{"compound": "AlN", "system": "beryllium–vacancy complex (Be(Al)–Vac(Al)), ground-state structure at each charge state q", "method": "r²SCAN", "remark": "the spin is unsure; not checked against measurements", "lowest principal value of the elastic dipole (positive if it expands the crystal) (charge -1, Fermi level at the valence band top) [eV]": -7.2, "middle principal value of the elastic dipole (positive if it expands the crystal) (charge -1, Fermi level at the valence band top) [eV]": 1.9, "highest principal value of the elastic dipole (positive if it expands the crystal) (charge -1, Fermi level at the valence band top) [eV]": 5.0}
{"compound": "α-quartz SiO2", "space_group": "P3221", "system": "Ge on Si's site next to Mg on Si's site, in its lowest form at each charge", "method": "r²SCAN", "remark": "the supercell may bias an open shell's anisotropy; not checked against measurements", "lowest principal value of the elastic dipole (positive if it expands the crystal) (charge -1, Fermi level at the valence band top) [eV]": 1.4, "middle principal value of the elastic dipole (positive if it expands the crystal) (charge -1, Fermi level at the valence band top) [eV]": 2.5, "highest principal value of the elastic dipole (positive if it expands the crystal) (charge -1, Fermi level at the valence band top) [eV]": 8.2}
{"compound": "Si2N2O", "space_group": "Cmc21", "system": "C on N's site next to a vacancy of N, in the lowest form on its migration path", "method": "HSE06", "remark": "a rival form or path lies close; not checked against measurements", "lowest principal value of the elastic dipole (positive if it expands the crystal) (charge 0) [eV]": -6.0, "middle principal value of the elastic dipole (positive if it expands the crystal) (charge 0) [eV]": 1.4, "highest principal value of the elastic dipole (positive if it expands the crystal) (charge 0) [eV]": 8.7}
{"compound": "hexagonal La2O3", "space_group": "P-3m1", "system": "nitrogen–silicon complex (N(O)–Si(La)), ground-state structure at each charge state q", "method": "DD-r2SCAN", "remark": "not checked against measurements", "lowest principal value of the elastic dipole (positive if it expands the crystal) (charge -2, Fermi level at the valence band top) [eV]": 3.1, "middle principal value of the elastic dipole (positive if it expands the crystal) (charge -2, Fermi level at the valence band top) [eV]": 3.9, "highest principal value of the elastic dipole (positive if it expands the crystal) (charge -2, Fermi level at the valence band top) [eV]": 9.7}
{"compound": "orthorhombic HfO2", "space_group": "Pca2_1", "system": "lanthanum–vacancy complex (La(Hf)–Vac(O)), ground-state structure at each charge state q", "method": "r²SCAN", "remark": "not checked against measurements", "lowest principal value of the elastic dipole (positive if it expands the crystal) (charge -1, Fermi level at the valence band top) [eV]": 9.7, "middle principal value of the elastic dipole (positive if it expands the crystal) (charge -1, Fermi level at the valence band top) [eV]": 15.0, "highest principal value of the elastic dipole (positive if it expands the crystal) (charge -1, Fermi level at the valence band top) [eV]": 17.2}
{"compound": "4H-SiC", "space_group": "P6_3mc", "system": "vacancy–fluorine complex (Vac(Si)–F(i)), ground-state structure at each charge state q", "method": "DD-r2SCAN", "remark": "the spin is unsure; not checked against measurements", "lowest principal value of the elastic dipole (positive if it expands the crystal) (charge -1, Fermi level at the valence band top) [eV]": 7.4, "middle principal value of the elastic dipole (positive if it expands the crystal) (charge -1, Fermi level at the valence band top) [eV]": 9.8, "highest principal value of the elastic dipole (positive if it expands the crystal) (charge -1, Fermi level at the valence band top) [eV]": 14.1}
{"compound": "zinc-blende GaP", "space_group": "F-43m", "system": "Mg on Ga's site next to a vacancy of P, in its lowest form at each charge", "method": "r²SCAN", "remark": "not checked against measurements", "lowest principal value of the elastic dipole (positive if it expands the crystal) (charge -2, Fermi level at the valence band top) [eV]": -14.5, "middle principal value of the elastic dipole (positive if it expands the crystal) (charge -2, Fermi level at the valence band top) [eV]": -11.5, "highest principal value of the elastic dipole (positive if it expands the crystal) (charge -2, Fermi level at the valence band top) [eV]": 1.7}
{"compound": "rutile SnO2", "space_group": "P42/mnm", "system": "Au on Sn's site, in its lowest form at each charge", "method": "r²SCAN", "remark": "the spin is unsure; the supercell may bias an open shell's anisotropy; not checked against measurements", "lowest principal value of the elastic dipole (positive if it expands the crystal) (charge -1, Fermi level at the valence band top) [eV]": 5.6, "middle principal value of the elastic dipole (positive if it expands the crystal) (charge -1, Fermi level at the valence band top) [eV]": 8.0, "highest principal value of the elastic dipole (positive if it expands the crystal) (charge -1, Fermi level at the valence band top) [eV]": 9.2}
{"compound": "α-Al2O3", "space_group": "R-3c", "system": "calcium–magnesium complex (Ca(Al)–Mg(Al)), ground-state structure at each charge state q", "method": "r²SCAN", "remark": "the pair may not be bound; not checked against measurements", "lowest principal value of the elastic dipole (positive if it expands the crystal) (charge -2, Fermi level at the valence band top) [eV]": 10.3, "middle principal value of the elastic dipole (positive if it expands the crystal) (charge -2, Fermi level at the valence band top) [eV]": 36.4, "highest principal value of the elastic dipole (positive if it expands the crystal) (charge -2, Fermi level at the valence band top) [eV]": 38.2}
{"compound": "zircon-type ZrSiO4", "system": "nitrogen–vacancy complex (N(O)–Vac(O)), most stable configuration on the diffusion path", "method": "PBEsol", "remark": "a rival form or path lies close; not checked against measurements", "lowest principal value of the elastic dipole (positive if it expands the crystal) (charge -1, Fermi level at the valence band top) [eV]": -3.5, "middle principal value of the elastic dipole (positive if it expands the crystal) (charge -1, Fermi level at the valence band top) [eV]": -0.1, "highest principal value of the elastic dipole (positive if it expands the crystal) (charge -1, Fermi level at the valence band top) [eV]": 0.4}
{"compound": "CuAu-type GaInAs2", "system": "palladium-on-gallium substitution (Pd(Ga)), ordered phase of the alloy, minimum-energy defect configuration at each q", "method": "HSE06", "remark": "the spin is unsure; not checked against measurements", "lowest principal value of the elastic dipole (positive if it expands the crystal) (charge 0) [eV]": -6.2, "middle principal value of the elastic dipole (positive if it expands the crystal) (charge 0) [eV]": -2.4, "highest principal value of the elastic dipole (positive if it expands the crystal) (charge 0) [eV]": 4.6}
{"compound": "c-BAs", "system": "scandium-on-boron substitution (Sc(B)), ground-state structure at each charge state q", "method": "HSE06", "remark": "not checked against measurements", "lowest principal value of the elastic dipole (positive if it expands the crystal) (charge 0) [eV]": 0.9, "middle principal value of the elastic dipole (positive if it expands the crystal) (charge 0) [eV]": 24.6, "highest principal value of the elastic dipole (positive if it expands the crystal) (charge 0) [eV]": 24.6}
{"compound": "rhombohedral LaAlO3", "space_group": "R-3c", "system": "F on O's site next to a vacancy of O, in the lowest form on its migration path", "method": "HSE06", "remark": "rough, as the host's stress is far from linear; the pair may not be bound; a rival form or path lies close; not checked against measurements", "lowest principal value of the elastic dipole (positive if it expands the crystal) (charge +3, Fermi level at the valence band top) [eV]": 0.1, "middle principal value of the elastic dipole (positive if it expands the crystal) (charge +3, Fermi level at the valence band top) [eV]": 2.0, "highest principal value of the elastic dipole (positive if it expands the crystal) (charge +3, Fermi level at the valence band top) [eV]": 5.0}
{"compound": "InP", "system": "hafnium–vacancy complex (Hf(In)–Vac(In)), most stable configuration on the diffusion path", "method": "HSE06", "remark": "the same calculation in r2SCAN missed its lab check", "lowest principal value of the elastic dipole (positive if it expands the crystal) (charge -2, Fermi level at the valence band top) [eV]": -8.3, "middle principal value of the elastic dipole (positive if it expands the crystal) (charge -2, Fermi level at the valence band top) [eV]": -7.4, "highest principal value of the elastic dipole (positive if it expands the crystal) (charge -2, Fermi level at the valence band top) [eV]": -7.1}
{"compound": "zinc-blende ZnS", "system": "silver–chlorine complex (Ag(Zn)–Cl(S)), ground-state structure at each charge state q", "method": "DD-r2SCAN", "remark": "not checked against measurements", "lowest principal value of the elastic dipole (positive if it expands the crystal) (charge 0) [eV]": 5.1, "middle principal value of the elastic dipole (positive if it expands the crystal) (charge 0) [eV]": 6.6, "highest principal value of the elastic dipole (positive if it expands the crystal) (charge 0) [eV]": 6.6}
{"compound": "Si", "system": "indium–platinum complex (In(Si)–Pt(Si)), ground-state structure at each charge state q", "method": "r²SCAN", "remark": "the spin is unsure", "lowest principal value of the elastic dipole (positive if it expands the crystal) (charge -1, Fermi level at the valence band top) [eV]": -1.2, "middle principal value of the elastic dipole (positive if it expands the crystal) (charge -1, Fermi level at the valence band top) [eV]": 1.3, "highest principal value of the elastic dipole (positive if it expands the crystal) (charge -1, Fermi level at the valence band top) [eV]": 17.0}
{"compound": "cubic TaC", "system": "copper–vacancy complex (Cu(Ta)–Vac(Ta)), most stable configuration on the diffusion path", "method": "r²SCAN", "remark": "a rival form or path lies close; not checked against measurements", "lowest principal value of the elastic dipole (positive if it expands the crystal) [eV]": -9.0, "middle principal value of the elastic dipole (positive if it expands the crystal) [eV]": -4.2, "highest principal value of the elastic dipole (positive if it expands the crystal) [eV]": -3.7}
{"compound": "GaAs", "system": "sulfur–tin complex (S(As)–Sn(Ga)), ground-state structure at each charge state q", "method": "r²SCAN", "remark": "the pair may not be bound", "lowest principal value of the elastic dipole (positive if it expands the crystal) (charge +2, Fermi level at the valence band top) [eV]": 5.5, "middle principal value of the elastic dipole (positive if it expands the crystal) (charge +2, Fermi level at the valence band top) [eV]": 5.8, "highest principal value of the elastic dipole (positive if it expands the crystal) (charge +2, Fermi level at the valence band top) [eV]": 5.8}
{"compound": "diamond-cubic Ge", "space_group": "Fd-3m", "system": "S on Ge's site next to Sn on Ge's site, in its lowest form at each charge", "method": "HSE06", "lowest principal value of the elastic dipole (positive if it expands the crystal) (charge 0) [eV]": 0.2, "middle principal value of the elastic dipole (positive if it expands the crystal) (charge 0) [eV]": 2.5, "highest principal value of the elastic dipole (positive if it expands the crystal) (charge 0) [eV]": 13.5}
{"compound": "Pt", "space_group": "Fm-3m", "system": "Ge on Pt's site next to a vacancy of Pt, in the lowest form on its migration path", "method": "PBEsol", "remark": "this method missed its lab check", "lowest principal value of the elastic dipole (positive if it expands the crystal) [eV]": -13.7, "middle principal value of the elastic dipole (positive if it expands the crystal) [eV]": -13.1, "highest principal value of the elastic dipole (positive if it expands the crystal) [eV]": -11.3}
{"compound": "monoclinic ZrO2", "space_group": "P2_1/c", "system": "chlorine–scandium complex (Cl(O)–Sc(Zr)), ground-state structure at each charge state q", "method": "r²SCAN", "remark": "not checked against measurements", "lowest principal value of the elastic dipole (positive if it expands the crystal) (charge 0) [eV]": -2.3, "middle principal value of the elastic dipole (positive if it expands the crystal) (charge 0) [eV]": 7.1, "highest principal value of the elastic dipole (positive if it expands the crystal) (charge 0) [eV]": 18.3}
{"compound": "Nb", "system": "gold–vacancy complex (Au(Nb)–Vac(Nb)), most stable configuration on the diffusion path", "method": "r²SCAN", "remark": "the same calculation in PBEsol missed its lab check", "lowest principal value of the elastic dipole (positive if it expands the crystal) [eV]": -10.8, "middle principal value of the elastic dipole (positive if it expands the crystal) [eV]": -10.8, "highest principal value of the elastic dipole (positive if it expands the crystal) [eV]": -8.5}
{"compound": "GaN", "system": "fluorine–scandium complex (F(N)–Sc(Ga)), ground-state structure at each charge state q", "method": "DD-r2SCAN", "remark": "not checked against measurements", "lowest principal value of the elastic dipole (positive if it expands the crystal) (charge +2, Fermi level at the valence band top) [eV]": 7.3, "middle principal value of the elastic dipole (positive if it expands the crystal) (charge +2, Fermi level at the valence band top) [eV]": 16.9, "highest principal value of the elastic dipole (positive if it expands the crystal) (charge +2, Fermi level at the valence band top) [eV]": 17.8}
{"compound": "zircon-type HfSiO4", "system": "fluorine–yttrium complex (F(O)–Y(Hf)), ground-state structure at each charge state q", "method": "HSE06", "remark": "not checked against measurements", "lowest principal value of the elastic dipole (positive if it expands the crystal) (charge 0) [eV]": 10.5, "middle principal value of the elastic dipole (positive if it expands the crystal) (charge 0) [eV]": 12.3, "highest principal value of the elastic dipole (positive if it expands the crystal) (charge 0) [eV]": 15.7}
{"compound": "W", "system": "nickel–vacancy complex (Ni(W)–Vac(W)), most stable configuration on the diffusion path", "method": "PBEsol", "remark": "this method missed its lab check", "lowest principal value of the elastic dipole (positive if it expands the crystal) [eV]": -19.5, "middle principal value of the elastic dipole (positive if it expands the crystal) [eV]": -19.2, "highest principal value of the elastic dipole (positive if it expands the crystal) [eV]": -19.2}
{"compound": "AlAs", "system": "chromium-on-aluminum substitution (Cr(Al)), ground-state structure at each charge state q", "method": "DD-r2SCAN", "remark": "not checked against measurements", "lowest principal value of the elastic dipole (positive if it expands the crystal) (charge 0) [eV]": -1.6, "middle principal value of the elastic dipole (positive if it expands the crystal) (charge 0) [eV]": -1.1, "highest principal value of the elastic dipole (positive if it expands the crystal) (charge 0) [eV]": 4.8}
{"compound": "argutite (GeO2)", "system": "gold-on-germanium substitution (Au(Ge)), ground-state structure at each charge state q", "method": "HSE06", "remark": "not checked against measurements", "lowest principal value of the elastic dipole (positive if it expands the crystal) (charge +1, Fermi level at the valence band top) [eV]": 5.7, "middle principal value of the elastic dipole (positive if it expands the crystal) (charge +1, Fermi level at the valence band top) [eV]": 9.1, "highest principal value of the elastic dipole (positive if it expands the crystal) (charge +1, Fermi level at the valence band top) [eV]": 14.2}
{"compound": "alpha-BeO", "system": "boron–vacancy complex (B(Be)–Vac(Be)), ground-state structure at each charge state q", "method": "HSE06", "remark": "not checked against measurements", "lowest principal value of the elastic dipole (positive if it expands the crystal) (charge 0) [eV]": -3.6, "middle principal value of the elastic dipole (positive if it expands the crystal) (charge 0) [eV]": 1.4, "highest principal value of the elastic dipole (positive if it expands the crystal) (charge 0) [eV]": 1.9}
{"compound": "cubic Y2O3", "system": "hafnium interstitial (Hf(i)), most stable configuration on the diffusion path", "method": "PBEsol", "remark": "not checked against measurements", "lowest principal value of the elastic dipole (positive if it expands the crystal) (charge +2, Fermi level at the valence band top) [eV]": 10.3, "middle principal value of the elastic dipole (positive if it expands the crystal) (charge +2, Fermi level at the valence band top) [eV]": 10.3, "highest principal value of the elastic dipole (positive if it expands the crystal) (charge +2, Fermi level at the valence band top) [eV]": 16.6}
{"compound": "ZrHfO4", "space_group": "Pc", "system": "lanthanum–titanium complex (La(Zr)–Ti(Hf)), ordered phase of the alloy, minimum-energy defect configuration at each q", "method": "HSE06", "remark": "not checked against measurements", "lowest principal value of the elastic dipole (positive if it expands the crystal) (charge -1, Fermi level at the valence band top) [eV]": 10.1, "middle principal value of the elastic dipole (positive if it expands the crystal) (charge -1, Fermi level at the valence band top) [eV]": 12.5, "highest principal value of the elastic dipole (positive if it expands the crystal) (charge -1, Fermi level at the valence band top) [eV]": 18.5}
{"compound": "cubic C", "space_group": "Fd-3m", "system": "tin–carbon complex (Sn(C)–C(i)), ground-state structure at each charge state q", "method": "HSE06", "remark": "depends on the cell's size", "lowest principal value of the elastic dipole (positive if it expands the crystal) (charge +1, Fermi level at the valence band top) [eV]": 55.2, "middle principal value of the elastic dipole (positive if it expands the crystal) (charge +1, Fermi level at the valence band top) [eV]": 65.8, "highest principal value of the elastic dipole (positive if it expands the crystal) (charge +1, Fermi level at the valence band top) [eV]": 108.5}
{"compound": "bixbyite Sc2O3", "system": "nitrogen interstitial (N(i)), most stable configuration on the diffusion path", "method": "r²SCAN", "remark": "a rival form or path lies close; not checked against measurements", "lowest principal value of the elastic dipole (positive if it expands the crystal) (charge +3, Fermi level at the valence band top) [eV]": 12.6, "middle principal value of the elastic dipole (positive if it expands the crystal) (charge +3, Fermi level at the valence band top) [eV]": 15.7, "highest principal value of the elastic dipole (positive if it expands the crystal) (charge +3, Fermi level at the valence band top) [eV]": 15.8}